Crystal  Symmetry  Method  Remark  ΔE_f [eV atom⁻¹]  lab value
NaRb2TeF  P4/mmm  r2SCAN meta-GGA  -  -1.81  -
AgCuCdSiSe₄  I-4, no. 82  SCAN+rVV10  -  -0.39  -
InGa₄As₃Sb₂  R3m, no. 160  DFT (PBEsol)  -  -0.18  -
K₄AuBr₂Cl  P2/m, no. 10  revTPSS  -  -1.41  -
TiNbGe₂Si₂  F222, no. 22  r²SCAN+SOC  -  -0.43  -
KHF₂  R-3m, no. 166  DFT-LDA  doubtful: it includes the strain energy of another functional's geometry  -2.51  KHF2 (I4/mcm): formation enthalpy = -219.98 kcal/mol (298 K)
SrBeSbH  P3m1, no. 156  RPA@r²SCAN  -  -0.74  -
LaSc3N4  P4/mmm  HSE06 hybrid DFT  doubtful: it includes the strain energy of another functional's geometry  -1.71  -
HfNb₃PtIn  P1, no. 1  rMS-RPBEl  doubtful: it includes the strain energy of another functional's geometry  -0.28  -
SnGe₇  P-4m2, no. 115  r2SCAN meta-GGA  -  0.03  -
Si₄GePd₃  R3, no. 146  BLYP  doubtful: it includes the strain energy of another functional's geometry  0.14  -
TiRhGe  P-62m  DFT-LDA  doubtful: it includes the strain energy of another functional's geometry  -0.80  -
InAl₄N₂As₃  R3m, no. 160  PBEsol+D3(BJ)  doubtful: it includes the strain energy of another functional's geometry  -0.33  -
A15 V3Sb  Pm-3n  MACE-MPA-0 (machine-learned potential)  -  -0.16  -
K₃YI₆  R-3, no. 148  rMS-RPBEl  -  -1.54  -
CdZn₆Se₇  R3m, no. 160  WC  doubtful: it includes the strain energy of another functional's geometry  -0.58  -
Pb₂MgI₆  P-31m, no. 162  SCAN+rVV10  -  -1.06  -
TlNbO₄  P2/c, no. 13  vdW-DF2  -  -2.14  -
YBiO4  P2/c  HSE06 hybrid DFT  -  -2.02  -
Fe₄As₃PTe₄  P1, no. 1  DFT (PBEsol)  -  -0.37  -
NaLi₂Se₂S₇  Imm2, no. 44  r2SCAN meta-GGA  -  -0.50  -
SrTiN₂  P4/nmm, no. 129  DFT (PBEsol)  -  -1.52  -
La₆Sb₂Se₃S  C2, no. 5  BLYP  doubtful: it includes the strain energy of another functional's geometry  -1.83  -
La₄C₄SO₃  Cm, no. 8  r2SCAN meta-GGA  -  -1.88  -